According to HSE06, In₄Ga₂AsP₅ [Cm, monoclinic] (remark: doubtful: it includes the strain energy of another functional's geometry) has a ΔE_mix vs. Imm2 In₂GaP₃ and Imm2 In₂GaAs₃ of -0.537 meV/atom.